## dimerized Si(100) (2×1) with a monolayer of H, one on each dimer atom, surface Si atom (bonded to 3 Si, and to Si of the adsorbate; level with the adsorbate-free surface's top heavy atom) beside the adsorbed product of the step Si-H* + SiPh(OMe)3 → Si-SiPh(OMe)2* + MeOH, 0.85 nm⁻² coverage
r2SCAN+rVV10 results
remark: the product may have lower forms
shortest Si-Si bond distance: 2.36 Å
longest Si–Si bond length: 2.41 Å
distance from Si to the bonded Si atom of the adsorbate: 2.35 Å